Simulation summary

1. orthorhombic AlCu$_3$ (Pmmn), Cu vacancy (V$_{Cu}$), Cu(2b) site, setting with a < b: RPBE + defect scattering theory (remark: not checked against measurements) orientationally averaged specific residual resistivity (dilute limit) 2.79 μΩ cm per at.%